Relaxed structures from a DFT study of atomic H adsorbed on Mo(321) precovered with 1.8 C6H6 per nm²

They can include metastable forms and reference structures, such as a clean host or a free molecule. Learned potentials proposed many of the starting structures, and made any amorphous part.

A slab (C18H19Mo99), relaxed in rev-vdW-DF2 with the first 45 atoms held:
136
Lattice="13.6343 0 0 -5.9991 12.2436 0 0 0 25" pbc="T T F"
Mo 0 0 6
Mo 2.363 1.36 6
Mo 4.727 2.721 6
Mo 7.09 4.081 6
Mo 9.453 5.442 6
Mo -1.818 6.802 6
Mo 0.545 8.162 6
Mo 2.909 9.523 6
Mo 5.272 10.883 6
Mo 9.271 0.291 6.841
Mo 11.635 1.652 6.841
Mo 0.364 3.012 6.841
Mo 2.727 4.373 6.841
Mo 5.09 5.733 6.841
Mo 7.453 7.093 6.841
Mo -3.818 8.454 6.841
Mo -1.454 9.814 6.841
Mo 0.909 11.175 6.841
Mo 4.908 0.583 7.683
Mo 7.272 1.943 7.683
Mo 9.635 3.304 7.683
Mo -1.636 4.664 7.683
Mo 0.727 6.025 7.683
Mo 3.09 7.385 7.683
Mo 5.454 8.745 7.683
Mo 7.817 10.106 7.683
Mo -3.454 11.466 7.683
Mo 0.545 0.875 8.525
Mo 2.909 2.235 8.525
Mo 5.272 3.595 8.525
Mo 7.635 4.956 8.525
Mo 9.998 6.316 8.525
Mo -1.272 7.677 8.525
Mo 1.091 9.037 8.525
Mo 3.454 10.397 8.525
Mo 5.817 11.758 8.525
Mo 9.817 1.166 9.366
Mo 12.18 2.526 9.366
Mo 0.909 3.887 9.366
Mo 3.272 5.247 9.366
Mo 5.636 6.608 9.366
Mo 7.999 7.968 9.366
Mo -3.272 9.328 9.366
Mo -0.909 10.689 9.366
Mo 1.454 12.049 9.366
Mo 3.082 0.116 10.214
Mo 5.446 1.47 10.212
Mo 7.815 2.831 10.221
Mo 10.182 4.197 10.217
Mo -1.087 5.558 10.211
Mo 1.271 6.92 10.223
Mo 3.639 8.276 10.211
Mo 5.999 9.642 10.208
Mo -5.276 10.995 10.222
Mo 12.384 0.415 11.038
Mo 1.107 1.772 11.041
Mo 5.843 4.487 11.036
Mo 8.198 5.853 11.038
Mo 3.465 3.133 11.087
Mo -3.073 7.216 11.089
Mo -0.699 8.584 11.062
Mo 1.647 9.938 11.076
Mo 4.019 11.306 11.066
Mo 7.976 0.701 11.869
Mo 10.369 2.055 11.896
Mo -0.886 3.407 11.868
Mo 1.463 4.784 11.921
Mo 3.828 6.131 11.872
Mo 6.197 7.49 11.868
Mo 8.544 8.864 11.918
Mo -2.702 10.215 11.885
Mo -0.362 11.595 11.869
Mo 3.64 0.995 12.771
Mo 6.021 2.357 12.776
Mo 8.407 3.671 12.756
Mo 10.726 5.057 12.772
Mo -0.532 6.436 12.771
Mo 1.87 7.752 12.753
Mo 4.195 9.135 12.756
Mo 6.561 10.547 12.766
Mo -4.686 11.848 12.751
Mo 4.507 12.173 13.447
Mo 12.909 1.339 13.535
Mo 3.992 3.999 13.452
Mo 6.364 5.409 13.534
Mo -2.563 8.059 13.451
Mo 2.181 10.802 13.519
Mo 1.605 2.553 13.644
Mo 8.694 6.638 13.62
Mo -0.176 9.432 13.591
Mo -4.512 9.678 14.243
Mo 6.181 0.224 14.285
Mo 8.56 1.584 14.284
Mo 10.925 2.854 14.341
Mo -0.425 4.381 14.261
Mo 2.085 5.588 14.252
Mo 4.411 6.918 14.324
Mo 6.656 8.493 14.252
Mo -2.217 11.072 14.274
C 0.469 1.53 15.649
C 7.568 5.67 15.637
C 1.477 9.803 15.618
H 9.669 2.298 15.665
H 2.385 9.192 15.658
H 0.734 0.485 15.836
C 6.123 5.974 15.847
C 0.225 9.103 15.796
C 12.679 1.879 15.874
C 1.529 2.499 15.86
H 7.865 4.64 15.852
C 8.588 6.679 15.855
H 0.231 8.034 16.011
C -0.962 9.868 16.009
C 1.575 11.204 15.992
C 1.15 3.895 16.076
C 8.163 8.06 16.098
H 2.5 2.15 16.223
C -1.261 3.28 16.245
H 9.565 6.356 16.23
C 5.775 7.365 16.228
C -0.899 11.319 16.24
H 2.551 11.58 16.311
H 12.105 1.098 16.382
H 1.955 4.578 16.423
H 5.578 5.176 16.362
H -1.839 9.322 16.37
C 0.412 11.936 16.411
C -0.192 4.227 16.458
C 6.808 8.342 16.468
H 8.94 8.761 16.469
H 11.449 3.475 16.804
H 4.829 7.526 16.771
H -1.717 11.771 16.815
H 6.557 9.292 16.945
H -0.399 5.177 16.956
H 6.522 0.553 17.074

A slab (C18H19Mo99), relaxed in rev-vdW-DF2 with the first 45 atoms held:
136
Lattice="13.6343 0 0 -5.9991 12.2436 0 0 0 25" pbc="T T F"
Mo 0 0 6
Mo 2.363 1.36 6
Mo 4.727 2.721 6
Mo 7.09 4.081 6
Mo 9.453 5.442 6
Mo -1.818 6.802 6
Mo 0.545 8.162 6
Mo 2.909 9.523 6
Mo 5.272 10.883 6
Mo 9.271 0.291 6.841
Mo 11.635 1.652 6.841
Mo 0.364 3.012 6.841
Mo 2.727 4.373 6.841
Mo 5.09 5.733 6.841
Mo 7.453 7.093 6.841
Mo -3.818 8.454 6.841
Mo -1.454 9.814 6.841
Mo 0.909 11.175 6.841
Mo 4.908 0.583 7.683
Mo 7.272 1.943 7.683
Mo 9.635 3.304 7.683
Mo -1.636 4.664 7.683
Mo 0.727 6.025 7.683
Mo 3.09 7.385 7.683
Mo 5.454 8.745 7.683
Mo 7.817 10.106 7.683
Mo -3.454 11.466 7.683
Mo 0.545 0.875 8.525
Mo 2.909 2.235 8.525
Mo 5.272 3.595 8.525
Mo 7.635 4.956 8.525
Mo 9.998 6.316 8.525
Mo -1.272 7.677 8.525
Mo 1.091 9.037 8.525
Mo 3.454 10.397 8.525
Mo 5.817 11.758 8.525
Mo 9.817 1.166 9.366
Mo 12.18 2.526 9.366
Mo 0.909 3.887 9.366
Mo 3.272 5.247 9.366
Mo 5.636 6.608 9.366
Mo 7.999 7.968 9.366
Mo -3.272 9.328 9.366
Mo -0.909 10.689 9.366
Mo 1.454 12.049 9.366
Mo 3.093 0.114 10.226
Mo 5.454 1.474 10.218
Mo 7.818 2.835 10.209
Mo 10.178 4.197 10.224
Mo -1.09 5.558 10.214
Mo 1.273 6.918 10.209
Mo 3.632 8.277 10.223
Mo 5.998 9.637 10.212
Mo -5.272 11 10.204
Mo 1.116 1.775 11.037
Mo 3.471 3.131 11.04
Mo 8.204 5.855 11.038
Mo -3.074 7.216 11.04
Mo 1.659 9.936 11.045
Mo 4.016 11.298 11.035
Mo 12.377 0.418 11.083
Mo 5.834 4.494 11.086
Mo -0.709 8.574 11.083
Mo 8.025 0.691 11.872
Mo 10.368 2.068 11.922
Mo -0.896 3.422 11.871
Mo 1.474 4.775 11.873
Mo 3.823 6.144 11.923
Mo 6.188 7.498 11.87
Mo 8.561 8.855 11.872
Mo -2.733 10.225 11.926
Mo -0.349 11.578 11.886
Mo 3.692 0.951 12.766
Mo 6.007 2.352 12.77
Mo 8.38 3.744 12.772
Mo 10.778 5.047 12.759
Mo -0.551 6.433 12.772
Mo 1.839 7.835 12.771
Mo 4.237 9.125 12.756
Mo 6.544 10.508 12.762
Mo -4.712 11.919 12.761
Mo 12.9 1.288 13.463
Mo 1.64 2.698 13.53
Mo 6.354 5.366 13.457
Mo 8.728 6.787 13.534
Mo -0.172 9.437 13.472
Mo 2.22 10.863 13.539
Mo 3.981 3.92 13.617
Mo -2.573 8.009 13.623
Mo 4.542 12.093 13.617
Mo 10.988 2.884 14.248
Mo 1.926 5.78 14.25
Mo 6.252 0.117 14.325
Mo 8.479 1.69 14.255
Mo -0.32 4.223 14.32
Mo 4.432 6.953 14.251
Mo 6.76 8.288 14.316
Mo -4.619 9.881 14.258
Mo -2.17 11.036 14.264
H -0.522 10.723 15.143
C 2.842 2.956 15.633
C 9.911 7.067 15.643
C 3.448 11.153 15.645
H 3.133 1.923 15.844
C 1.402 3.267 15.846
C 3.868 3.959 15.848
C 8.461 7.347 15.845
C 4.459 12.173 15.849
H 10.223 6.043 15.864
C -2.727 8.098 15.866
H 3.754 10.126 15.861
C 2.006 11.447 15.868
C 10.02 1.31 16.081
C 3.449 5.343 16.083
C -3.177 9.464 16.142
C 7.646 0.587 16.248
H 4.844 3.635 16.224
C 1.058 4.657 16.227
H -1.741 7.794 16.235
C 8.084 8.73 16.225
H 5.441 11.865 16.222
H 10.794 2.019 16.449
H 0.849 2.47 16.356
H 7.924 6.538 16.354
H 1.467 10.645 16.383
C 8.665 1.577 16.472
C 2.096 5.631 16.462
H 4.232 6.041 16.454
C -4.54 9.72 16.49
H -2.421 10.173 16.529
H 7.122 8.876 16.747
H 6.691 0.747 16.775
H 0.113 4.822 16.772
H 8.407 2.529 16.941
H 1.851 6.582 16.941
H -4.816 10.666 16.962

A slab (C18H19Mo99), relaxed in rev-vdW-DF2 with the first 45 atoms held:
136
Lattice="13.6343 0 0 -5.9991 12.2436 0 0 0 25" pbc="T T F"
Mo 0 0 6
Mo 2.363 1.36 6
Mo 4.727 2.721 6
Mo 7.09 4.081 6
Mo 9.453 5.442 6
Mo -1.818 6.802 6
Mo 0.545 8.162 6
Mo 2.909 9.523 6
Mo 5.272 10.883 6
Mo 9.271 0.291 6.841
Mo 11.635 1.652 6.841
Mo 0.364 3.012 6.841
Mo 2.727 4.373 6.841
Mo 5.09 5.733 6.841
Mo 7.453 7.093 6.841
Mo -3.818 8.454 6.841
Mo -1.454 9.814 6.841
Mo 0.909 11.175 6.841
Mo 4.908 0.583 7.683
Mo 7.272 1.943 7.683
Mo 9.635 3.304 7.683
Mo -1.636 4.664 7.683
Mo 0.727 6.025 7.683
Mo 3.09 7.385 7.683
Mo 5.454 8.745 7.683
Mo 7.817 10.106 7.683
Mo -3.454 11.466 7.683
Mo 0.545 0.875 8.525
Mo 2.909 2.235 8.525
Mo 5.272 3.595 8.525
Mo 7.635 4.956 8.525
Mo 9.998 6.316 8.525
Mo -1.272 7.677 8.525
Mo 1.091 9.037 8.525
Mo 3.454 10.397 8.525
Mo 5.817 11.758 8.525
Mo 9.817 1.166 9.366
Mo 12.18 2.526 9.366
Mo 0.909 3.887 9.366
Mo 3.272 5.247 9.366
Mo 5.636 6.608 9.366
Mo 7.999 7.968 9.366
Mo -3.272 9.328 9.366
Mo -0.909 10.689 9.366
Mo 1.454 12.049 9.366
Mo 3.094 0.117 10.214
Mo 5.449 1.472 10.229
Mo 7.813 2.834 10.214
Mo 10.177 4.196 10.205
Mo -1.092 5.556 10.222
Mo 1.271 6.916 10.211
Mo 3.636 8.274 10.207
Mo 6 9.638 10.224
Mo -5.269 10.999 10.215
Mo 12.378 0.413 11.038
Mo 3.477 3.136 11.041
Mo 5.832 4.493 11.042
Mo -3.068 7.215 11.035
Mo -0.71 8.576 11.039
Mo 4.024 11.296 11.036
Mo 1.105 1.777 11.089
Mo 8.196 5.854 11.086
Mo 1.653 9.935 11.082
Mo 8.016 0.695 11.872
Mo 10.382 2.049 11.869
Mo -0.912 3.429 11.919
Mo 1.461 4.781 11.881
Mo 3.84 6.135 11.867
Mo 6.186 7.504 11.923
Mo 8.555 8.86 11.873
Mo -2.705 10.214 11.869
Mo -0.349 11.585 11.924
Mo 3.656 1.01 12.799
Mo 6.076 2.314 12.761
Mo 8.368 3.708 12.77
Mo 10.746 5.11 12.765
Mo -0.494 6.405 12.759
Mo 1.822 7.785 12.767
Mo 4.205 9.189 12.763
Mo 6.597 10.482 12.761
Mo -4.731 11.867 12.763
Mo 1.595 2.669 13.468
Mo 8.72 6.73 13.457
Mo -2.542 8.14 13.533
Mo 2.174 10.808 13.459
Mo 4.551 12.223 13.532
Mo 12.886 1.203 13.627
Mo 4.017 4.073 13.56
Mo 6.348 5.28 13.635
Mo -0.201 9.359 13.624
Mo 10.836 3.055 14.247
Mo 4.289 7.135 14.244
Mo 6.274 0.135 14.26
Mo 8.593 1.487 14.327
H 3.341 2.298 14.261
Mo -0.308 4.242 14.261
Mo 2.035 5.587 14.321
Mo 6.799 8.309 14.251
Mo -4.497 9.658 14.319
Mo -2.242 11.204 14.252
C 11.74 0.232 15.637
C -1.347 8.399 15.643
C 5.201 4.334 15.663
C 10.3 0.547 15.852
C 12.769 1.234 15.856
H 5.486 3.305 15.898
C 3.763 4.663 15.868
C 6.233 5.337 15.862
H -1.059 7.366 15.856
C -2.787 8.714 15.852
C -0.319 9.401 15.857
H 6.029 11.443 15.852
C -1.283 2.619 16.091
C 5.817 6.726 16.081
C -0.734 10.787 16.095
H 0.108 0.908 16.236
C 9.959 1.939 16.228
H 7.206 5.015 16.245
C 3.424 6.057 16.231
H 0.657 9.074 16.231
C -3.127 10.107 16.227
H 3.198 3.875 16.378
H 6.605 7.426 16.441
H -3.342 7.919 16.362
H 3.748 11.996 16.365
C 10.999 2.912 16.46
H -0.498 3.316 16.46
C 4.467 7.026 16.456
C -2.088 11.078 16.465
H 0.05 11.483 16.466
H 9.014 2.108 16.772
H 2.475 6.234 16.765
H -4.077 10.279 16.762
H 10.755 3.866 16.934
H 4.228 7.988 16.916
H -2.333 12.033 16.936

A slab (C18H19Mo99), relaxed in rev-vdW-DF2 with the first 45 atoms held:
136
Lattice="13.6343 0 0 -5.9991 12.2436 0 0 0 25" pbc="T T F"
Mo 0 0 6
Mo 2.363 1.36 6
Mo 4.727 2.721 6
Mo 7.09 4.081 6
Mo 9.453 5.442 6
Mo -1.818 6.802 6
Mo 0.545 8.162 6
Mo 2.909 9.523 6
Mo 5.272 10.883 6
Mo 9.271 0.291 6.841
Mo 11.635 1.652 6.841
Mo 0.364 3.012 6.841
Mo 2.727 4.373 6.841
Mo 5.09 5.733 6.841
Mo 7.453 7.093 6.841
Mo -3.818 8.454 6.841
Mo -1.454 9.814 6.841
Mo 0.909 11.175 6.841
Mo 4.908 0.583 7.683
Mo 7.272 1.943 7.683
Mo 9.635 3.304 7.683
Mo -1.636 4.664 7.683
Mo 0.727 6.025 7.683
Mo 3.09 7.385 7.683
Mo 5.454 8.745 7.683
Mo 7.817 10.106 7.683
Mo -3.454 11.466 7.683
Mo 0.545 0.875 8.525
Mo 2.909 2.235 8.525
Mo 5.272 3.595 8.525
Mo 7.635 4.956 8.525
Mo 9.998 6.316 8.525
Mo -1.272 7.677 8.525
Mo 1.091 9.037 8.525
Mo 3.454 10.397 8.525
Mo 5.817 11.758 8.525
Mo 9.817 1.166 9.366
Mo 12.18 2.526 9.366
Mo 0.909 3.887 9.366
Mo 3.272 5.247 9.366
Mo 5.636 6.608 9.366
Mo 7.999 7.968 9.366
Mo -3.272 9.328 9.366
Mo -0.909 10.689 9.366
Mo 1.454 12.049 9.366
Mo 3.088 0.118 10.22
Mo 5.459 1.474 10.215
Mo 7.821 2.84 10.208
Mo 10.18 4.197 10.219
Mo -1.093 5.559 10.21
Mo 1.271 6.915 10.216
Mo 3.629 8.275 10.221
Mo 5.99 9.642 10.214
Mo -5.279 10.995 10.215
Mo 1.658 9.934 11.038
Mo 4.012 11.297 11.04
Mo 12.373 0.414 11.091
Mo 1.121 1.778 11.058
Mo 3.467 3.143 11.079
Mo 5.84 4.5 11.07
Mo 8.209 5.864 11.057
Mo -3.079 7.218 11.078
Mo -0.711 8.585 11.069
Mo 8.017 0.686 11.868
Mo 10.365 2.064 11.913
Mo -0.883 3.408 11.881
Mo 1.454 4.794 11.869
Mo 3.812 6.16 11.907
Mo 6.205 7.49 11.878
Mo 8.543 8.871 11.868
Mo -2.75 10.223 11.868
Mo -0.359 11.574 11.895
Mo 10.762 5.039 12.744
Mo 4.216 9.13 12.744
Mo 3.675 0.941 12.752
Mo 6.013 2.328 12.76
Mo 8.373 3.718 12.768
Mo -0.533 6.434 12.758
Mo 1.824 7.809 12.78
Mo 6.542 10.517 12.77
Mo -4.712 11.863 12.777
Mo 12.89 1.26 13.447
Mo 6.325 5.338 13.446
Mo -0.225 9.455 13.445
Mo 3.997 3.986 13.526
Mo -2.552 8.078 13.529
Mo 2.176 10.857 13.538
Mo 1.642 2.626 13.6
Mo 8.733 6.71 13.59
Mo 4.503 12.078 13.644
Mo 10.951 2.878 14.24
Mo 4.385 7.009 14.223
Mo 6.197 0.127 14.343
Mo 8.483 1.661 14.265
Mo -0.397 4.262 14.274
Mo 1.967 5.662 14.285
Mo 6.677 8.339 14.267
Mo -4.549 9.746 14.283
Mo -2.164 11.103 14.287
C 3.303 3.042 15.634
C -3.258 7.117 15.636
C 3.374 11.055 15.65
H 4.222 2.448 15.687
H -2.341 6.519 15.677
H -1.065 11.832 15.669
C 2.062 2.321 15.81
C 9.134 6.396 15.8
H 3.641 10.011 15.836
C 1.948 11.4 15.872
C 4.433 12.026 15.863
H 2.087 1.254 16.035
C 0.862 3.066 16.017
C 3.375 4.447 16.006
H 9.155 5.327 16.015
C 7.934 7.143 16.002
C -3.18 8.516 16.019
C 10.048 1.175 16.088
C 7.639 0.558 16.244
C 0.901 4.518 16.246
C 7.977 8.595 16.231
H 5.403 11.677 16.228
H 4.346 4.84 16.326
H -2.211 8.905 16.345
H 10.848 1.862 16.435
H -0.007 2.508 16.376
C 2.199 5.159 16.419
H 7.062 6.586 16.361
C -4.358 9.23 16.42
H 1.378 10.617 16.382
C 8.706 1.505 16.465
H 6.713 0.751 16.803
H 0.073 4.958 16.818
H 7.146 9.038 16.797
H 8.495 2.454 16.963
H 2.29 6.032 17.067
H -4.269 10.099 17.076
